Si$_{0.52}$B$_{0.28}$Ba$_{0.1}$Ge$_{0.1}$O$_{1.76}$ glass / r²SCAN with HSE06's shift (remark: a learned potential made the glass) / calculated optical gap E$_{opt}$ from Tauc extrapolation 6.35 eV / refractive index (633 nm) 1.523
Al$_{0.47}$Hf$_{0.39}$Si$_{0.14}$O$_{1.765}$ glass / r²SCAN with HSE06's shift (remark: a learned potential made the glass) / calculated optical gap E$_{opt}$ from Tauc extrapolation 5.84 eV / refractive index (633 nm) 1.854